r²SCAN + transition-state theory with a kT/h prefactor run on SiO2 on Si0.5Ge0.5(001) strained to Si, Si dangling bond (backed by two Si and one Ge, a centre of the Pb family) near the interface, 0.9 Å into the Si0.5Ge0.5 from interface 1, total charge +1, reaction: Si-H + H on an anion → bare Si + H2 (remark: one path at one site in one model; the reactants have a lower arrangement; a lower spin state wasn't relaxed; the same calculation in HSE06 missed its lab check) finished: base-10 logarithm of the zero-point-corrected forward rate in s⁻¹ at 125 °C = 8.1, base-10 logarithm of the zero-point-corrected forward rate in s⁻¹ at 400 °C = 10.3
r²SCAN+rVV10 + transition-state theory with a kT/h prefactor run on Ge3≡Ge• dangling bond near the GeO₂/Ge(001) interface, 0.9 Å into the Ge from interface 1, total charge 0, reaction: Ge-H + HF → Ge-F + H2 (remark: one path at one site in one model; not checked against measurements) finished: base-10 logarithm of the zero-point-corrected forward rate in s⁻¹ at 125 °C = -7.1, base-10 logarithm of the zero-point-corrected forward rate in s⁻¹ at 400 °C = 1.3, log10 kr (s⁻¹, ZPE-corrected, T = 125 °C) = -4.9, log10 kr (s⁻¹, ZPE-corrected, T = 400 °C) = 2.6
r²SCAN + transition-state theory with a kT/h prefactor run on a regular Ga-O bond near the interface of amorphous HfO2 on amorphous InGa3Zn2O8, 1.6 Å into the amorphous InGa3Zn2O8 from interface 2, total charge 0, reaction: among the atoms of Ga-O + H2, a step that breaks Ga-O, In-O, In-O, Hf-O, Hf-H and H-H and forms In-H, O-Hf and O-H (remark: one path at one site in one model; a more direct path may be much lower; the reactants have a lower arrangement; not checked against measurements) finished: base-10 logarithm of the zero-point-corrected forward rate in s⁻¹ at 125 °C = -1.3, base-10 logarithm of the zero-point-corrected forward rate in s⁻¹ at 400 °C = 4.7
HISS + transition-state theory with a kT/h prefactor run on near-interface V_O in a Hf₀.₅Zr₀.₅O₂/SiO₂/Si(001) heterostructure, 0.1 Å into the amorphous SiO2 from interface 2, the first interface of SiO2 with Hf0.5Zr0.5O2, total charge +1, reaction: H in the O vacancy → the vacancy + H on a nearby anion (remark: one path at one site in one model; not checked against measurements) finished: base-10 logarithm of the zero-point-corrected forward rate in s⁻¹ at 125 °C = -16.0, base-10 logarithm of the zero-point-corrected forward rate in s⁻¹ at 400 °C = -3.9
r²SCAN+rVV10 + transition-state theory with a kT/h prefactor run on oxygen vacancy (V_O) close to the interface between amorphous Al₂O₃ and amorphous InGaZn₄O₇, 0.2 Å into the amorphous InGaZn4O7 from interface 2, total charge 0, reaction: the O vacancy + H2 → 2 H on its cations (remark: one path at one site in one model; not checked against measurements) finished: base-10 logarithm of the zero-point-corrected forward rate in s⁻¹ at 125 °C = 3.2, base-10 logarithm of the zero-point-corrected forward rate in s⁻¹ at 400 °C = 7.4, log10 kr (s⁻¹, ZPE-corrected, T = 125 °C) = 0.3, log10 kr (s⁻¹, ZPE-corrected, T = 400 °C) = 5.7
HSE06 + transition-state theory with a kT/h prefactor run on a regular Si-O bond near the interface of nitrided SiO2 on Si(001), 0.9 Å into the amorphous SiO2 from interface 1, total charge 0, reaction: among the atoms of Si-O + H2, a step that breaks H-H and forms Si-H and O-H (remark: one path at one site in one model; a more direct path may be much lower; not checked against measurements) finished: base-10 logarithm of the zero-point-corrected forward rate in s⁻¹ at 125 °C = -25.9, base-10 logarithm of the zero-point-corrected forward rate in s⁻¹ at 400 °C = -9.8, log10 kr (s⁻¹, ZPE-corrected, T = 125 °C) = 6.1, log10 kr (s⁻¹, ZPE-corrected, T = 400 °C) = 9.1
r²SCAN + transition-state theory with a kT/h prefactor run on dangling bond on an As atom back-bonded to one As, one Ga and one In, near the interface between Al₂O₃ and In₀.₅Ga₀.₅As(001) terminated by As, 1.4 Å into the In0.5Ga0.5As from interface 2, the lower As-terminated (001) face of In0.5Ga0.5As against Al2O3, total charge 0, reaction: As-H → bare As + H on a nearby anion (remark: one path at one site in one model; not checked against measurements) finished: base-10 logarithm of the zero-point-corrected forward rate in s⁻¹ at 125 °C = 5.8, base-10 logarithm of the zero-point-corrected forward rate in s⁻¹ at 400 °C = 9.0
HSE06 + transition-state theory with a kT/h prefactor run on regular O atom near the interface of amorphous Al2O3 on ZnO(11-20), 0.8 Å into the amorphous Al2O3 from interface 2, total charge +1, reaction: O-H → H on another O, sought towards the channel's middle (remark: one path at one site in one model; not checked against measurements) finished: base-10 logarithm of the zero-point-corrected forward rate in s⁻¹ at 125 °C = -0.7, base-10 logarithm of the zero-point-corrected forward rate in s⁻¹ at 400 °C = 5.1